Simulation summary

NaAg2BiBr6 in R3 / evGW@r2SCAN / calculated energy gap 4.40 eV